crystal & symmetry & system & functional & result \\
\hline
orthorhombic Pb$_2$SrS$_3$ & Immm & - & PET-MAD-S 1.6 (machine-learned potential) & minimum optical phonon frequency ω$_{min}$ at the Γ point (imaginary modes negative) 30.63 1/cm \\
Sr5Se4Te & Immm & +2.4% uniaxial strain along [001] & DFT-PBEsol & minimum optical phonon frequency ω$_{min}$ at the Γ point (imaginary modes negative) 56.25 1/cm; one-third of the trace of the high-frequency dielectric tensor 5.562; static refractive index n(0) averaged over directions 2.358 \\